Simulation summary

Within HISS+SOC, PdTe2Se3 (#6) is found to have a computed energy gap of 0.0 eV.
Within SG4, MoTaN (#129) is found to have a density of electronic states g(E) within roughly 0.2 eV on either side of the Fermi level of 0.262 states/eV per atom.
Na3WO3F3 (R3) was studied in PBEsol, where its me* equals 2.40 m0.
CdLi2SiSeTe3 (#8) was studied in r2SCAN, where its D_calc equals 4.445 g/cm^3, its average nearest-neighbour interatomic distance equals 2.493 Å, its a equals 8.551 Å, its length of lattice vector b equals 8.721 Å, its length of lattice vector c equals 7.444 Å and its β angle of the conventional unit cell equals 124.0 deg.
Al3CuAs2Te2 (#115) was studied in HSE06, where its D_calc equals 4.532 g/cm^3, its average nearest-neighbour interatomic distance equals 2.516 Å, its a equals 4.123 Å, its length of lattice vector c equals 11.85 Å and its average of the 4 shortest interatomic distances from the Al site equals 2.529 Å.
Zn3Mg2S4Se (#44) was studied in HSE06, where its computed smallest direct gap equals 3.368 eV.
Within PBEsol, VZr2CN2 (Imm2) (remark: without LO-TO splitting) is found to have a top zone-centre optical mode of 668 1/cm.
LaCaNaBr6 (#143) (-1.5% isotropic strain within the (11-20) plane) was studied in PBEsol, where its low-frequency dielectric constant equals 11.